DFT results

| Crystal | Symmetry | Theory | Remark | Enthalpy of mixing ΔH_mix from the C2/m end members AgCl₄ and CuCl₄ [meV per atom] |
|---|---|---|---|---|
| monoclinic AgCl₈Cu | No. 5 | rev-vdW-DF2 | doubtful: the cell and its end members may not have kept one structure | 6.789 |